Calculated properties

Q: What does HSE06 hybrid DFT give for Cs2AlH3F2 in Amm2, orthorhombic?
A: The mean H NN distance is 1.717 Å.